DFT results

| compound | space group | theory | remark | result |
|---|---|---|---|---|
| Ag2AuSn | I-4m2 | DFT-r2SCAN | - | mean Bader atomic volume of silver 17.5 Å^3; mean Bader atomic volume of gold 21.5 Å^3; mean Bader atomic volume of tin 19.4 Å^3 |
| La2 Pt1 Sn3 | #25 | DFT-r2SCAN | - | formation energy from the elements -0.89 eV per atom |
| Sr3Cu2Ga2 | Pbcm | DFT-r2SCAN | - | Cu 3d orbital occupancy per atom 9.8; barycentre of the filled part of the Cu 3d band referenced to the Fermi energy -3.07 eV; Ga 4s orbital occupancy per atom 1.6; barycentre of the filled part of the Ga 4s band referenced to the Fermi energy -6.04 eV; Ga 4p orbital occupancy per atom 3.2; barycentre of the filled part of the Ga 4p band referenced to the Fermi energy -1.57 eV |
| Cl6 In1 Na1 Rb2 | #14 | r2SCAN+rVV10 | - | average volume per atom 27.5 Å³/atom |
| Al12 Cu7 Sr2 | #147 | DFT-r2SCAN | - | resistivity–mean free path product along the worst axis 22.0 ×10⁻¹⁶ Ω m² |
| TlNiRhCl6 | P312 | r2SCAN+U+rVV10 | - | electric field gradient Vzz at Rh 0.67 ×10²¹ V/m²; electric field gradient asymmetry η at the rhodium nucleus 0.00; electric field gradient Vzz at Cl 15.8 ×10²¹ V/m²; electric field gradient asymmetry η at the chlorine nucleus 0.97; modulus of the chlorine nuclear quadrupole coupling e²Qq/h 31.3 MHz; highest NQR transition frequency for Cl 17.9 MHz |
| Ge1 Ni1 Zr1 | #62 | DFT-r2SCAN | - | R at λ = 450 nm 48 %; R at λ = 550 nm 47 %; R at λ = 633 nm 51 %; R at λ = 650 nm 51 % |
| Co1 Ga2 Ru1 | #123 | DFT-r2SCAN | metallic, and in good metals electrons carry most of the heat | κel at 300 K from the Wiedemann–Franz relation 140 W m-1 K-1; K/μ 1.86; longitudinal speed of sound 5.84 km/s; transverse elastic wave velocity vt 3.27 km/s; mean sound speed 3.64 km/s; Debye temperature 464 K; κph,min 1.3 W m-1 K-1 |